Simulation summary

Q: What does rVV10 give for C14H14N4O6 (P-1) (uniaxial strain ε = -2.4% along [010]) (remark: doubtful)?
A: The conduction-band effective mass is 4.03 m_e.